## C10H19Br2N3 [P21]
r²SCAN+rVV10 shifted to the HSE06 gap results
long-wavelength refractive index: 1.68
high-frequency dielectric constant: 2.84
refractive index at 589 nm: 1.72
static electronic birefringence: 0.068
double refraction for 589 nm light: 0.076
Abbe number: 28